DFT results

Crystal, Space group, Method, Mean atomic volume [A^3/atom]
InNTi2, #166, HSE12s, 14.1
Sb2SnZn, #160, PET-MAD-S 1.6 (machine-learned potential), 31.5